Relaxed structures from a DFT study of these cases:
- atomic P on the Al/Ni-terminated NiAl(110) surface; 1.4 P atoms/nm²
- subsurface interstitial P under the Al/Ni-terminated NiAl(110) surface; 1.4 P atoms/nm²
- inward diffusion of P at the Al/Ni-terminated NiAl(110) surface; 1.4 P atoms/nm²
- outward diffusion of P at the Al/Ni-terminated NiAl(110) surface; 1.4 P atoms/nm²
- the transition state for diffusion of P into the Al/Ni-terminated NiAl(110) surface; 1.4 P atoms/nm²

They can include metastable forms, forms that only their symmetry keeps from distorting, and reference structures, such as a clean host or a free molecule. Many lattices were held, and may come from another functional. Learned potentials proposed many of the starting structures, and made any amorphous part.

A slab (36 Al, 36 Ni and 1 P atoms), relaxed in rev-vdW-DF2 with the first 24 atoms held:
73
Lattice="8.6358 0 0 -2.8786 8.1419 0 0 0 23.7" pbc="T T F"
Ni 0 0 5.5
Al 6.237 0.678 5.5
Ni 3.838 1.357 5.5
Al 1.439 2.035 5.5
Ni -0.96 2.714 5.5
Al 5.277 3.392 5.5
Ni 2.879 4.071 5.5
Al 0.48 4.75 5.5
Ni -1.919 5.428 5.5
Al 4.318 6.106 5.5
Ni 1.919 6.785 5.5
Al -0.48 7.463 5.5
Al 4.318 0 7.535
Ni 1.919 0.678 7.535
Al -0.48 1.357 7.535
Ni 5.757 2.035 7.535
Al 3.358 2.714 7.535
Ni 0.959 3.392 7.535
Al -1.439 4.071 7.535
Ni 4.798 4.75 7.535
Al 2.399 5.428 7.535
Ni 0 6.106 7.535
Al -2.399 6.785 7.535
Ni 3.838 7.463 7.535
Ni 0.005 0.004 9.568
Al 6.239 0.679 9.558
Ni 3.831 1.356 9.559
Al 1.429 2.047 9.571
Ni 7.67 2.717 9.575
Al 5.276 3.392 9.556
Ni 2.881 4.082 9.562
Al 0.478 4.747 9.572
Ni 6.719 5.419 9.571
Al 4.324 6.109 9.564
Ni 1.927 6.776 9.556
Al -0.479 7.45 9.567
Ni 1.91 0.671 11.565
Al -0.486 1.375 11.621
Ni 5.735 2.03 11.573
Al 3.337 2.709 11.585
Ni 0.939 3.426 11.639
Al 7.188 4.065 11.636
Ni 4.782 4.735 11.583
Al 2.394 5.434 11.615
Ni -0.004 6.069 11.618
Al 6.237 6.767 11.614
Ni 3.84 7.469 11.583
Al 1.436 8.127 11.582
Al 6.265 0.68 13.602
Ni 3.861 1.34 13.605
Al 1.452 2 13.583
Al 5.247 3.375 13.58
Ni 2.889 4.05 13.638
Al 4.312 6.12 13.598
Ni 1.91 6.828 13.643
Al -0.49 7.486 13.577
Ni 5.757 8.131 13.628
Al 0.517 4.768 13.733
Ni -1.886 5.409 13.746
Ni -0.934 2.772 13.766
Ni 5.849 1.988 15.54
Ni 4.77 4.829 15.535
Ni 1.983 0.686 15.556
Ni 1.213 3.222 15.589
P 6.833 3.982 15.576
Ni 0.074 6.384 15.592
Ni 3.894 7.481 15.566
Al 3.49 2.688 15.747
Al 2.421 5.461 15.73
Al 4.419 0.067 15.815
Al -0.401 1.345 15.802
Al -2.363 6.824 15.807
Al 0.004 4.563 17.071

A slab (36 Al, 36 Ni and 1 P atoms), relaxed in rev-vdW-DF2 with the first 24 atoms held:
73
Lattice="8.6358 0 0 -2.8786 8.1419 0 0 0 23.7" pbc="T T F"
Ni 0 0 5.5
Al 6.237 0.678 5.5
Ni 3.838 1.357 5.5
Al 1.439 2.035 5.5
Ni -0.96 2.714 5.5
Al 5.277 3.392 5.5
Ni 2.879 4.071 5.5
Al 0.48 4.75 5.5
Ni -1.919 5.428 5.5
Al 4.318 6.106 5.5
Ni 1.919 6.785 5.5
Al -0.48 7.463 5.5
Al 4.318 0 7.535
Ni 1.919 0.678 7.535
Al -0.48 1.357 7.535
Ni 5.757 2.035 7.535
Al 3.358 2.714 7.535
Ni 0.959 3.392 7.535
Al -1.439 4.071 7.535
Ni 4.798 4.75 7.535
Al 2.399 5.428 7.535
Ni 0 6.106 7.535
Al -2.399 6.785 7.535
Ni 3.838 7.463 7.535
Al 5.277 3.39 9.548
Al 4.318 6.109 9.549
Al 6.237 0.679 9.572
Ni 3.863 1.365 9.562
Al 1.454 1.995 9.557
Ni -0.94 2.702 9.573
Ni 2.875 4.053 9.569
Al 0.48 4.75 9.597
Ni -1.915 5.446 9.569
Ni 1.9 6.798 9.573
Al -0.494 7.504 9.557
Ni 5.732 8.134 9.561
Al 7.143 4.054 11.533
Al 2.454 5.445 11.533
Ni 5.749 2.039 11.602
Ni 1.045 3.147 11.61
Ni 4.798 4.75 11.567
Ni -0.085 6.353 11.61
Ni 3.848 7.461 11.602
Al 4.337 0.033 11.653
Ni 1.92 0.679 11.711
Al 8.138 1.325 11.653
Al 3.391 2.702 11.653
Al 6.205 6.797 11.652
P 0.481 4.75 12.904
Al 6.238 0.679 13.631
Al 5.258 3.416 13.644
Al 4.338 6.085 13.643
Ni 3.838 1.363 13.703
Ni -0.897 2.871 13.678
Ni 2.742 4.144 13.694
Ni -1.782 5.356 13.693
Ni 1.856 6.628 13.679
Ni -2.878 8.137 13.703
Al 1.44 2.025 13.856
Al -0.479 7.474 13.855
Al 0.478 4.745 15.12
Ni 5.749 2.02 15.55
Ni 3.849 7.479 15.55
Ni 4.795 4.752 15.594
Al 4.393 0.035 15.839
Ni 1.92 0.678 15.795
Al 8.083 1.324 15.839
Al 3.446 2.722 15.846
Al 6.152 6.778 15.846
Al 6.952 3.969 16.196
Al 2.636 5.536 16.194
Ni -0.157 6.537 16.245
Ni 1.121 2.96 16.252

A slab (36 Al, 36 Ni and 1 P atoms), relaxed in rev-vdW-DF2 with the first 24 atoms held:
73
Lattice="8.6358 0 0 -2.8786 8.1419 0 0 0 23.7" pbc="T T F"
Ni 0 0 5.5
Al 6.237 0.678 5.5
Ni 3.838 1.357 5.5
Al 1.439 2.035 5.5
Ni -0.96 2.714 5.5
Al 5.277 3.392 5.5
Ni 2.879 4.071 5.5
Al 0.48 4.75 5.5
Ni -1.919 5.428 5.5
Al 4.318 6.106 5.5
Ni 1.919 6.785 5.5
Al -0.48 7.463 5.5
Al 4.318 0 7.535
Ni 1.919 0.678 7.535
Al -0.48 1.357 7.535
Ni 5.757 2.035 7.535
Al 3.358 2.714 7.535
Ni 0.959 3.392 7.535
Al -1.439 4.071 7.535
Ni 4.798 4.75 7.535
Al 2.399 5.428 7.535
Ni 0 6.106 7.535
Al -2.399 6.785 7.535
Ni 3.838 7.463 7.535
Ni 3.837 1.372 9.539
Ni 2.894 4.026 9.496
Ni 0.01 0.004 9.569
Al 6.241 0.677 9.589
Al 1.438 2.025 9.58
Ni 7.675 2.699 9.585
Al 5.29 3.388 9.585
Al 0.46 4.747 9.559
Ni 6.698 5.436 9.571
Al 4.318 6.119 9.569
Ni 1.9 6.815 9.57
Al -0.487 7.47 9.577
Al 2.409 5.352 11.426
Al 4.295 0.055 11.594
Al 8.153 1.347 11.617
Al 3.364 2.749 11.596
Ni 0.947 3.385 11.602
Al -1.44 4.072 11.607
Ni 4.818 4.779 11.62
Ni -0.019 6.118 11.601
Al -2.388 6.806 11.618
Ni 1.934 0.68 11.671
Ni 5.762 2.02 11.665
Ni 3.805 7.451 11.664
P 2.124 6.551 13.517
Ni 3.817 1.526 13.605
Ni 7.676 2.698 13.643
Ni 2.881 4.223 13.594
Ni -1.82 5.449 13.642
Ni 0.011 0.071 13.652
Al 6.23 0.72 13.744
Al 1.46 2.089 13.693
Al 5.302 3.447 13.695
Al 0.436 4.686 13.654
Al 4.529 6.133 13.706
Al -0.446 7.514 13.733
Ni 1.562 7.813 15.161
Ni 0.973 3.48 15.627
Ni 2.068 0.767 15.69
Ni 5.709 2.033 15.688
Al 3.346 2.899 15.704
Ni 4.826 4.833 15.654
Ni -0.053 5.984 15.665
Ni 4.015 7.497 15.687
Al -0.398 1.41 15.801
Al 7.17 4.032 15.829
Al -2.313 6.848 15.823
Al 2.412 5.549 15.991
Al 4.142 0.775 17.12

A slab (36 Al, 36 Ni and 1 P atoms), relaxed in rev-vdW-DF2 with the first 24 atoms held:
73
Lattice="8.6358 0 0 -2.8786 8.1419 0 0 0 23.7" pbc="T T F"
Ni 0 0 5.5
Al 6.237 0.678 5.5
Ni 3.838 1.357 5.5
Al 1.439 2.035 5.5
Ni -0.96 2.714 5.5
Al 5.277 3.392 5.5
Ni 2.879 4.071 5.5
Al 0.48 4.75 5.5
Ni -1.919 5.428 5.5
Al 4.318 6.106 5.5
Ni 1.919 6.785 5.5
Al -0.48 7.463 5.5
Al 4.318 0 7.535
Ni 1.919 0.678 7.535
Al -0.48 1.357 7.535
Ni 5.757 2.035 7.535
Al 3.358 2.714 7.535
Ni 0.959 3.392 7.535
Al -1.439 4.071 7.535
Ni 4.798 4.75 7.535
Al 2.399 5.428 7.535
Ni 0 6.106 7.535
Al -2.399 6.785 7.535
Ni 3.838 7.463 7.535
Al 6.238 0.666 9.567
Ni 3.843 1.361 9.568
Al 1.44 2.035 9.559
Ni 7.669 2.713 9.56
Al 5.267 3.404 9.57
Ni 2.872 4.074 9.575
Al 0.478 4.748 9.557
Ni -1.917 5.439 9.562
Al 4.315 6.104 9.572
Ni 1.92 6.777 9.571
Al -0.475 7.467 9.565
Ni -2.871 8.133 9.556
Ni 1.92 0.684 11.586
Al 8.151 1.342 11.583
Ni 5.747 2.028 11.565
Al 3.351 2.732 11.62
Ni 0.937 3.385 11.574
Al 7.174 4.066 11.585
Ni 4.776 4.782 11.638
Al 2.389 5.422 11.635
Ni -0.018 6.093 11.581
Al 6.23 6.792 11.615
Ni 3.833 7.427 11.617
Al 1.438 8.125 11.613
Ni -0.008 0.043 13.645
Al 6.225 0.702 13.577
Ni 3.835 1.347 13.627
Al 1.465 2.038 13.605
Ni -0.939 2.698 13.605
Al 5.288 3.357 13.584
Al 0.448 4.733 13.578
Ni -1.911 5.406 13.636
Al -0.486 7.475 13.6
Al 4.354 6.127 13.729
Ni 1.952 6.763 13.745
Ni 2.902 4.13 13.763
Ni 1.044 3.354 15.54
Ni -0.021 6.173 15.535
Ni 1.972 0.695 15.565
Ni 5.816 2.043 15.556
Ni 5.038 4.583 15.59
P 2.051 5.341 15.576
Ni 3.91 7.739 15.593
Al -1.319 4.045 15.747
Al -2.374 6.816 15.729
Al 4.35 0.039 15.803
Al -0.382 1.426 15.812
Al 3.429 2.7 15.8
Al 3.85 5.93 17.088

A slab (36 Al, 36 Ni and 1 P atoms), relaxed in rev-vdW-DF2 with the first 24 atoms held:
73
Lattice="8.6358 0 0 -2.8786 8.1419 0 0 0 23.7" pbc="T T F"
Ni 0 0 5.5
Al 6.237 0.678 5.5
Ni 3.838 1.357 5.5
Al 1.439 2.035 5.5
Ni -0.96 2.714 5.5
Al 5.277 3.392 5.5
Ni 2.879 4.071 5.5
Al 0.48 4.75 5.5
Ni -1.919 5.428 5.5
Al 4.318 6.106 5.5
Ni 1.919 6.785 5.5
Al -0.48 7.463 5.5
Al 4.318 0 7.535
Ni 1.919 0.678 7.535
Al -0.48 1.357 7.535
Ni 5.757 2.035 7.535
Al 3.358 2.714 7.535
Ni 0.959 3.392 7.535
Al -1.439 4.071 7.535
Ni 4.798 4.75 7.535
Al 2.399 5.428 7.535
Ni 0 6.106 7.535
Al -2.399 6.785 7.535
Ni 3.838 7.463 7.535
Al 6.242 0.682 9.566
Ni 3.832 1.335 9.571
Al 1.44 2.034 9.569
Ni -0.96 2.716 9.557
Al 5.264 3.382 9.558
Ni 2.869 4.074 9.557
Al 0.472 4.765 9.561
Ni 6.708 5.43 9.562
Al 4.325 6.112 9.55
Ni 1.929 6.8 9.56
Al -0.472 7.442 9.588
Ni -2.865 8.136 9.572
Ni 1.93 0.651 11.589
Al -0.474 1.37 11.598
Ni 5.74 2.019 11.597
Al 3.35 2.709 11.6
Ni 0.94 3.453 11.585
Al 7.136 4.067 11.57
Ni 4.758 4.755 11.571
Al 2.425 5.471 11.568
Al -2.378 6.76 11.646
Ni 3.887 7.468 11.582
Al 1.443 8.11 11.64
Ni 0.005 6.056 11.71
P 0.517 4.653 13.476
Ni 8.621 0.031 13.636
Al 6.217 0.655 13.598
Ni 3.835 1.354 13.648
Al 1.444 2.055 13.556
Ni -0.926 2.803 13.611
Al 5.271 3.4 13.604
Ni 2.816 4.148 13.608
Al 4.356 6.111 13.63
Al -0.516 7.537 13.687
Ni -1.7 5.361 13.79
Ni 1.783 6.619 13.765
Ni 1.835 0.917 15.546
Ni 5.7 1.967 15.528
Ni 0.921 3.558 15.453
Ni 4.902 4.735 15.545
Ni 3.825 7.508 15.541
Al 8.124 1.381 15.733
Al 3.366 2.769 15.728
Al 4.303 0.036 15.818
Al 6.185 6.844 15.792
Al 7.062 3.839 15.928
Al 2.679 5.413 15.886
Al 0.101 5.81 15.855
Ni -0.535 7.54 17.178

A slab (36 Al, 36 Ni and 1 P atoms), relaxed in rev-vdW-DF2 with the first 24 atoms held:
73
Lattice="8.6358 0 0 -2.8786 8.1419 0 0 0 23.7" pbc="T T F"
Ni 0 0 5.5
Al 6.237 0.678 5.5
Ni 3.838 1.357 5.5
Al 1.439 2.035 5.5
Ni -0.96 2.714 5.5
Al 5.277 3.392 5.5
Ni 2.879 4.071 5.5
Al 0.48 4.75 5.5
Ni -1.919 5.428 5.5
Al 4.318 6.106 5.5
Ni 1.919 6.785 5.5
Al -0.48 7.463 5.5
Al 4.318 0 7.535
Ni 1.919 0.678 7.535
Al -0.48 1.357 7.535
Ni 5.757 2.035 7.535
Al 3.358 2.714 7.535
Ni 0.959 3.392 7.535
Al -1.439 4.071 7.535
Ni 4.798 4.75 7.535
Al 2.399 5.428 7.535
Ni 0 6.106 7.535
Al -2.399 6.785 7.535
Ni 3.838 7.463 7.535
Ni 0.007 0.022 9.572
Al 6.232 0.675 9.566
Ni 3.824 1.363 9.572
Al 1.432 2.057 9.588
Ni 7.666 2.699 9.56
Al 5.27 3.387 9.55
Ni 2.888 4.07 9.562
Al 0.488 4.733 9.562
Ni -1.909 5.424 9.557
Al 4.332 6.117 9.559
Ni 1.919 6.782 9.557
Al -0.481 7.465 9.57
Ni 1.908 0.707 11.589
Al -0.484 1.389 11.64
Ni 5.708 2.03 11.581
Al 3.338 2.739 11.647
Al 7.171 4.027 11.569
Ni 4.838 4.745 11.571
Al 2.46 5.432 11.57
Ni 0.02 6.044 11.586
Al -2.39 6.79 11.6
Ni 3.856 7.48 11.597
Al 1.434 8.128 11.597
Ni 0.955 3.443 11.712
P 0.442 4.845 13.477
Ni 0.002 0.002 13.649
Al 6.255 0.702 13.599
Ni 3.852 1.325 13.636
Al 5.238 3.388 13.63
Ni -1.857 5.351 13.608
Al 4.324 6.099 13.604
Ni 1.884 6.696 13.611
Al -0.485 7.444 13.556
Al 1.475 1.962 13.687
Ni -0.825 2.88 13.767
Ni 2.659 4.138 13.792
Ni 2.001 0.439 15.545
Ni 5.768 1.991 15.541
Ni 4.692 4.764 15.545
Ni 0.037 5.942 15.455
Ni 3.894 7.532 15.529
Al 6.228 6.73 15.729
Al 1.47 8.118 15.735
Al -0.466 1.321 15.818
Al 3.408 2.655 15.792
Al 0.855 3.691 15.862
Al 6.914 4.086 15.887
Al 2.532 5.66 15.928
Ni 1.494 1.957 17.179

A slab (36 Al, 36 Ni and 1 P atoms), relaxed in rev-vdW-DF2 with the first 24 atoms held:
73
Lattice="8.6358 0 0 -2.8786 8.1419 0 0 0 23.7" pbc="T T F"
Ni 0 0 5.5
Al 6.237 0.678 5.5
Ni 3.838 1.357 5.5
Al 1.439 2.035 5.5
Ni -0.96 2.714 5.5
Al 5.277 3.392 5.5
Ni 2.879 4.071 5.5
Al 0.48 4.75 5.5
Ni -1.919 5.428 5.5
Al 4.318 6.106 5.5
Ni 1.919 6.785 5.5
Al -0.48 7.463 5.5
Al 4.318 0 7.535
Ni 1.919 0.678 7.535
Al -0.48 1.357 7.535
Ni 5.757 2.035 7.535
Al 3.358 2.714 7.535
Ni 0.959 3.392 7.535
Al -1.439 4.071 7.535
Ni 4.798 4.75 7.535
Al 2.399 5.428 7.535
Ni 0 6.106 7.535
Al -2.399 6.785 7.535
Ni 3.838 7.463 7.535
Ni -2.87 8.129 9.545
Al 6.231 0.667 9.568
Ni 3.838 1.366 9.578
Al 1.429 2.043 9.554
Ni 7.652 2.727 9.565
Al 5.265 3.408 9.576
Ni 2.869 4.079 9.574
Al 0.471 4.748 9.563
Ni 6.714 5.42 9.564
Al 4.312 6.096 9.564
Ni 1.919 6.765 9.57
Al -0.472 7.453 9.561
Ni 1.906 0.682 11.549
Al 8.138 1.334 11.555
Ni 5.727 2.051 11.571
Al 3.334 2.744 11.616
Ni 0.922 3.382 11.564
Ni 4.759 4.777 11.635
Ni -0.019 6.089 11.584
Al 6.229 6.782 11.589
Ni 3.833 7.395 11.587
Al 1.437 8.111 11.601
Al -1.421 4.083 11.658
Al 2.337 5.404 11.671
Al 6.213 0.653 13.518
Al 1.448 2.044 13.54
Al -0.467 7.488 13.535
Ni -0.003 0.024 13.61
Ni 3.858 1.377 13.591
Ni 7.672 2.598 13.58
Al 5.303 3.405 13.608
Ni -1.94 5.492 13.618
Ni 2.858 4.111 13.712
Al 4.342 6.1 13.735
Ni 1.951 6.745 13.721
P 1.523 5.166 15.33
Al -0.892 4.204 15.378
Ni 2.042 0.728 15.545
Ni 3.938 7.761 15.532
Ni 5.941 2.012 15.552
Ni 1.25 3.073 15.578
Ni -0.119 6.514 15.57
Al 3.592 2.725 15.739
Ni 5.334 4.566 15.711
Al 4.432 0.075 15.788
Al -2.422 6.886 15.765
Al -0.33 1.41 15.852
Al 3.473 5.704 16.529
Al 6.118 3.257 17.52

A slab (36 Al, 36 Ni and 1 P atoms), relaxed in rev-vdW-DF2 with the first 24 atoms held:
73
Lattice="8.6358 0 0 -2.8786 8.1419 0 0 0 23.7" pbc="T T F"
Ni 0 0 5.5
Al 6.237 0.678 5.5
Ni 3.838 1.357 5.5
Al 1.439 2.035 5.5
Ni -0.96 2.714 5.5
Al 5.277 3.392 5.5
Ni 2.879 4.071 5.5
Al 0.48 4.75 5.5
Ni -1.919 5.428 5.5
Al 4.318 6.106 5.5
Ni 1.919 6.785 5.5
Al -0.48 7.463 5.5
Al 4.318 0 7.535
Ni 1.919 0.678 7.535
Al -0.48 1.357 7.535
Ni 5.757 2.035 7.535
Al 3.358 2.714 7.535
Ni 0.959 3.392 7.535
Al -1.439 4.071 7.535
Ni 4.798 4.75 7.535
Al 2.399 5.428 7.535
Ni 0 6.106 7.535
Al -2.399 6.785 7.535
Ni 3.838 7.463 7.535
Ni 0.001 0.002 9.568
Al 6.237 0.678 9.564
Ni 3.838 1.356 9.568
Al 1.437 2.042 9.574
Ni 7.673 2.718 9.558
Al 5.275 3.392 9.561
Ni 2.879 4.077 9.564
Al 0.48 4.749 9.575
Ni 6.717 5.422 9.564
Al 4.32 6.107 9.562
Ni 1.922 6.781 9.558
Al -0.477 7.457 9.574
Ni 1.919 0.678 11.603
Al -0.481 1.369 11.594
Ni 5.752 2.038 11.589
Al 3.351 2.72 11.593
Ni 0.954 3.417 11.637
Al -1.438 4.069 11.611
Ni 4.796 4.749 11.59
Al 2.396 5.43 11.611
Ni 0.005 6.082 11.637
Al -2.392 6.778 11.593
Ni 3.843 7.461 11.589
Al 1.441 8.13 11.594
Al 6.237 0.678 13.609
Ni 3.848 1.361 13.596
Al 1.44 2.031 13.608
Ni -0.961 2.721 13.642
Al 5.279 3.395 13.611
Ni 2.879 4.076 13.639
Ni 6.716 5.422 13.639
Al 4.315 6.104 13.611
Ni 1.92 6.779 13.642
Al -0.481 7.467 13.609
Ni 5.747 8.136 13.595
Al 0.48 4.749 13.748
Ni 1.92 0.679 15.53
Ni 5.781 2.045 15.539
Ni 4.797 4.751 15.536
Ni 3.817 7.453 15.539
Ni 1.043 3.161 15.686
Ni -0.077 6.34 15.687
Al 4.344 0.054 15.76
Al 8.132 1.305 15.757
Al 3.414 2.698 15.76
Al 7.175 4.07 15.778
Al 2.417 5.428 15.781
Al 6.184 6.801 15.76
P 0.475 4.747 17.143

A slab (36 Al, 36 Ni and 1 P atoms), relaxed in rev-vdW-DF2 with the first 24 atoms held:
73
Lattice="8.6358 0 0 -2.8786 8.1419 0 0 0 23.7" pbc="T T F"
Ni 0 0 5.5
Al 6.237 0.678 5.5
Ni 3.838 1.357 5.5
Al 1.439 2.035 5.5
Ni -0.96 2.714 5.5
Al 5.277 3.392 5.5
Ni 2.879 4.071 5.5
Al 0.48 4.75 5.5
Ni -1.919 5.428 5.5
Al 4.318 6.106 5.5
Ni 1.919 6.785 5.5
Al -0.48 7.463 5.5
Al 4.318 0 7.535
Ni 1.919 0.678 7.535
Al -0.48 1.357 7.535
Ni 5.757 2.035 7.535
Al 3.358 2.714 7.535
Ni 0.959 3.392 7.535
Al -1.439 4.071 7.535
Ni 4.798 4.75 7.535
Al 2.399 5.428 7.535
Ni 0 6.106 7.535
Al -2.399 6.785 7.535
Ni 3.838 7.463 7.535
Ni 3.835 1.34 9.542
Ni 1.906 6.831 9.496
Ni 0.007 0.024 9.59
Al 6.237 0.69 9.577
Al 1.434 2.045 9.599
Ni 7.67 2.71 9.574
Al 5.284 3.378 9.567
Ni 2.904 4.044 9.569
Al 0.483 4.736 9.577
Ni -1.902 5.416 9.57
Al 4.338 6.115 9.552
Al -0.493 7.463 9.586
Al 2.403 5.515 11.419
Al 8.148 1.37 11.625
Al 3.371 2.659 11.597
Al 7.185 4.038 11.623
Ni 4.84 4.732 11.559
Ni -0.031 6.063 11.627
Al 6.221 6.78 11.606
Ni 3.839 7.482 11.603
Al 1.415 8.102 11.594
Ni 1.896 0.685 11.657
Ni 5.727 2.027 11.664
Ni 1.003 3.435 11.714
P 2.532 4.281 13.49
Ni 3.802 1.165 13.601
Ni 6.55 5.401 13.64
Al 4.285 6.121 13.637
Ni 1.845 6.617 13.596
Ni 5.69 8.122 13.645
Al 6.158 0.608 13.703
Al 1.383 1.959 13.747
Ni 7.608 2.614 13.662
Al 5.195 3.334 13.714
Al -0.563 7.388 13.697
Al 0.182 4.705 13.756
Ni 3.193 3.047 15.111
Ni 3.746 7.331 15.617
Ni 1.859 0.634 15.685
Ni 5.504 1.943 15.693
Ni 0.737 3.294 15.724
Ni 4.79 4.839 15.669
Ni -0.108 6.017 15.679
Al 1.379 7.95 15.726
Al 7.98 1.271 15.808
Al 7.058 3.975 15.834
Al 6.177 6.787 15.838
Al 2.314 5.275 15.976
Al 3.33 1.949 17.084

A slab (36 Al, 36 Ni and 1 P atoms), relaxed in rev-vdW-DF2 with the first 24 atoms held:
73
Lattice="8.6358 0 0 -2.8786 8.1419 0 0 0 23.7" pbc="T T F"
Ni 0 0 5.5
Al 6.237 0.678 5.5
Ni 3.838 1.357 5.5
Al 1.439 2.035 5.5
Ni -0.96 2.714 5.5
Al 5.277 3.392 5.5
Ni 2.879 4.071 5.5
Al 0.48 4.75 5.5
Ni -1.919 5.428 5.5
Al 4.318 6.106 5.5
Ni 1.919 6.785 5.5
Al -0.48 7.463 5.5
Al 4.318 0 7.535
Ni 1.919 0.678 7.535
Al -0.48 1.357 7.535
Ni 5.757 2.035 7.535
Al 3.358 2.714 7.535
Ni 0.959 3.392 7.535
Al -1.439 4.071 7.535
Ni 4.798 4.75 7.535
Al 2.399 5.428 7.535
Ni 0 6.106 7.535
Al -2.399 6.785 7.535
Ni 3.838 7.463 7.535
Ni 6.713 5.425 9.544
Ni 0.013 0.006 9.567
Al 6.233 0.681 9.582
Ni 3.821 1.351 9.573
Al 1.429 2.05 9.578
Ni 7.668 2.71 9.555
Al 5.262 3.384 9.571
Ni 2.874 4.064 9.555
Al 0.479 4.752 9.562
Al 4.328 6.109 9.571
Ni 1.923 6.793 9.555
Al -0.474 7.445 9.578
Al 2.443 5.449 11.549
Ni 1.904 0.671 11.568
Al -0.483 1.368 11.603
Ni 5.741 2.039 11.643
Al 3.345 2.714 11.616
Ni 0.933 3.467 11.649
Al 7.152 4.059 11.55
Ni 4.793 4.737 11.635
Al -2.393 6.772 11.6
Ni 3.851 7.469 11.62
Al 1.439 8.131 11.605
Ni 0.032 6.037 11.662
Al 6.244 0.675 13.646
Ni 3.866 1.345 13.63
Al 1.451 1.991 13.598
Ni -0.918 2.812 13.601
Ni 2.788 4.138 13.612
P 0.479 4.756 13.585
Ni -1.828 5.379 13.61
Ni 1.889 6.698 13.616
Al -0.493 7.501 13.598
Ni 5.741 8.132 13.618
Al 5.261 3.401 13.691
Al 4.337 6.098 13.655
Ni 0.93 3.495 15.407
Ni 0.043 6.041 15.429
Ni 1.911 0.646 15.539
Ni 3.856 7.47 15.572
Al -0.459 1.384 15.726
Ni 5.747 2.003 15.665
Al 3.256 2.696 15.659
Ni 4.795 4.768 15.692
Al -2.367 6.776 15.744
Al 1.426 8.113 15.747
Al -1.411 4.081 15.782
Al 2.432 5.447 15.868
Al 5.186 3.332 17.549
